Simulation summary

GFN1-xTB (tight binding) run on Ga5P2As3 (Imm2) finished: volume per atom = 23.3 A^3/atom
r2SCAN run on NbRe (Cmmm, #65) finished: volume per atom = 16.1 A^3/atom
RPBE run on AuAg₂In (P3m1, #156) finished: volume per atom = 20.2 A^3/atom
LDA run on Na4Ag4Se2TeS (I4mm), -0.8% uniaxial strain along [100] finished: volume per atom = 20.5 A^3/atom
LDA run on LiZnSb (P6₃mc, #186), -1.2% uniaxial strain along [010] finished: volume per atom = 18.8 A^3/atom
PBEsol run on Ga₃AlP₃As (R3m, #160), +3% biaxial strain in the (0001) plane finished: volume per atom = 21.8 A^3/atom
PET-OMat-S (machine-learned potential) run on Heusler MnRu₂Si finished: volume per atom = 12.9 A^3/atom
PBEsol run on Mg₂TiO₄ (Fd3̄m, #227), at 10 GPa finished: volume per atom = 9.9 A^3/atom